DFT results

hydroxylated m-HfO$_2$($\bar{1}$11) surface with 2.3 nm⁻² terminal OH, 2.3 nm⁻² bridging OH and 2.3 nm⁻² H$_2$O, reaction O-H* + SiCl4 → O-SiCl3* + HCl (first ligand exchange), calculated in a cell of 1.31 square nanometers by r2SCAN+rVV10 (remark: not checked against measurements; includes a rearrangement of the surface; other bonds change too; that state lies past the path's highest saddle) -> adsorption energy prior to reaction (negative values indicate binding) -1.44 eV
the reaction HCOOH* + Cl* → HCOO* + HCl* on Mo(321) precovered with 7.2 Cl per nm², 1.11 nm² cell by optB88-vdW//rev-vdW-DF2 (remark: the same calculation in rev-vdW-DF2 missed its lab check on clean surfaces' barriers; the layer rearranges into a higher form than its reference, and a lower one may exist; the barrier may be too high, as the path starts above the reactants' lowest state) -> transition-state energy relative to the separately adsorbed reactants 1.74 eV
GaN(10$\bar{1}$0) whose top Ga and N atoms carry one NH$_2$ and one H respectively, after Cl has displaced 4.1 NH$_2$ per nm², reaction NH2(surface) + 1/2 Cl2(g) → Cl(surface) + 1/2 N2(g) + H2(g), simulation cell with a 0.99 nm² cross-section parallel to the surface by HSE06//r2SCAN+rVV10 (remark: not checked against measurements) -> mean differential reaction energy over the range from zero to this coverage -0.90 eV
a single Ag adatom on bare α-quartz SiO2(0001), closed by siloxane bridges by r2SCAN+rVV10 (remark: this method missed its lab check on barriers; the search for paths was incomplete; a saddle lies slightly off the traced path; the saddle is unconfirmed) -> E$_d$ (hopping, easiest direction) 0.067 eV
InP (F-43m), cleavage through a sheet of interstitial H in the (110) plane, 2.03 H per nm² or 1 per 2 primitive cells of the plane, neutral cell, cut between atomic planes 2.09 Å apart, with In and P outermost on both sides by r2SCAN meta-GGA -> rigid-body separation energy E$_{sep}$ at a crack opening of 0.25 Å 0.134 J m-2, rigid-body separation energy E$_{sep}$ at a crack opening of 0.45 Å 0.354 J m-2, rigid-body separation energy E$_{sep}$ at a crack opening of 0.61 Å 0.557 J m-2, rigid-body separation energy E$_{sep}$ at a crack opening of 0.65 Å 0.608 J m-2, rigid-body separation energy E$_{sep}$ at a crack opening of 0.9 Å 0.918 J m-2, rigid-body separation energy E$_{sep}$ at a crack opening of 1.4 Å 1.398 J m-2
wurtzite GaN with Be on 16.7% of the cation sites and Si on 16.7% of the cation sites, stress-free, one quasi-random Ga32Be8Si8N48 cell, uniform polarization reversal through the layered hexagonal structure by r2SCAN+rVV10 (remark: this method missed its lab check; real films switch at far lower fields) -> intrinsic switching field from the maximum slope of the energy path, forward 40.4 MV/cm, ideal coercive field from the steepest point of the switching energy profile, backward 41.6 MV/cm
rhombohedral AlLaO$_3$, Ag at an interstitial site, dopant-favourable growth limit, μ_Ag − μ_Ag(elemental) = 0 eV by r2SCAN with HSE06 band edges (remark: a lower state may be missing; the guest may have taken a host atom's site; not converged with the cell's size; not checked against measurements) -> ΔE$_f$(q = -1) with the Fermi energy at the VBM 15.28 eV
bare In0.5Ga0.5As(110), O atom (bonded to 2 H, and to Ga of the surface) of intact adsorbed H2O, coverage 0.69 per nm² by r2SCAN ΔSCF on r2SCAN+rVV10 geometries (remark: its lab check passed, but had no case like this; the alloy is an ordered stand-in) -> E$_B$(O 1s) (adsorbate-free surface E$_{vac}$ = 0, calibrated to one experimental line) 538.50 eV
gas-phase dissociative ionization e⁻ + Cu(dmae)2 → Cu(dmae)⁺ + dmae + 2 e⁻, dmae: 2-dimethylaminoethoxo by ωB97M-V//ωB97X-D3(BJ) (remark: not checked against measurements) -> thermodynamic energy threshold E$_{thr}$ at 0 K 10.75 eV
dangling bond of N3≡Ga• type near the GaN(0001)/HfO$_2$ interface, 0.7 Å into the GaN from interface 1, the Ga face, (0001), of GaN against HfO2, total charge 0, reaction: Ga-H + H′2 → Ga-H′ + HH′ by RPBE + transition-state theory with a kT/h prefactor (remark: one path at one site in one model; not checked against measurements) -> common logarithm of the forward rate coefficient in s⁻¹, with zero-point correction, at 125 °C -5.3, common logarithm of the forward rate coefficient in s⁻¹, with zero-point correction, at 400 °C 2.3, log10 of the ZPE-corrected reverse rate constant in s⁻¹ at 125 °C -5.3, log10 of the ZPE-corrected reverse rate constant in s⁻¹ at 400 °C 2.3
Cu(hfac)(cod) adsorbed on Al-terminated θ-CuAl2(001) precovered with 13.7 H per nm², 1.83 nm² cell, cod: 1,5-cyclooctadiene, hfac: hexafluoroacetylacetonate by r2SCAN+rVV10//rev-vdW-DF2 (remark: the same calculation in rev-vdW-DF2 missed its lab check on clean surfaces; the surface itself rearranges; the layer rearranges into a higher form than its reference, and a lower one may exist; an adsorbed state may be short-lived; it may split as it lands; may include a further rebuilding of the surface) -> adsorption energy E$_{ads}$ (negative = bound) -3.49 eV
reaction Ru(CO)4* → Ru(CO)3* + CO* on Ru/Si-terminated CsCl-type RuSi(110) precovered with 5.1 Cl per nm², 0.97 nm² of surface per periodic cell by r2SCAN+rVV10//rev-vdW-DF2 (remark: the same calculation in rev-vdW-DF2 missed its lab check on clean surfaces' barriers; the barrier may be too high, as the path starts above the reactants' lowest state; the saddle has no imaginary mode on a rigid slab; the layer rearranges into a higher form than its reference, and a lower one may exist) -> saddle-point energy with respect to the gaseous reactant -2.59 eV
[Hf(C$_3$H$_4$O$_3$)(OH)$_4$]²⁻ dissolved in water, distorted octahedral, singlet, ligand bound by 1 alcohol O and 1 carboxyl O; ligand, in any protonation state: L-lactate by ωB97M-V/SMD//B3LYP-D4 with no outer waters -> bond order (Wiberg) of Hf with the ligand's alcohol O 0.66, WBI of the Hf–O bond to the ligand's carboxyl group 0.37, smallest Wiberg bond order among the Hf–OH bonds 0.65, max Wiberg BO for Hf–hydroxo bonds 0.70
amorphous In-Ga-O with In:Ga = 3:1, O atom (bonded to 2 In and 1 Ga at 1.90 to 2.29 Å), quenched structure 6, no defects by LAK on r2SCAN geometries (remark: such values missed their lab check; a learned potential made the glass) -> ¹⁷O quadrupolar coupling constant C_Q 4.31 MHz
a-InGaZnO (In:Ga:Zn = 10:1:1) with one O atom replaced by F, at an O position whose bonds to In were 2.15, 2.15, 2.21 and 2.21 Å long before the defect was created by HISS (remark: a learned potential made the glass; not checked against measurements; one site in one model) -> Fermi level, counted upwards from the conduction band minimum, at which the ion takes two electrons and parts into a neutral O vacancy and a distant ion (charge +1) 0.49 eV
amorphous In-Zn-O with In:Zn = 1:2, O atom (bonded to 1 In and 3 Zn; 3.96 Å from the defect) at interstitial H (charge -1; as a hydroxyl; nearest metals Zn at 2.3 Å, Zn at 2.4 Å, In at 2.8 Å, Zn at 3.0 Å and In at 3.0 Å) by r2SCAN meta-GGA (remark: such values missed their lab check; a learned potential made the glass; it may ionize in a larger cell; metals trap two of the electrons, and in HSE06 such forms are almost never as stable as charge +1) -> ¹⁷O quadrupolar coupling constant C_Q -1.33 MHz, EFG asymmetry parameter η 0.47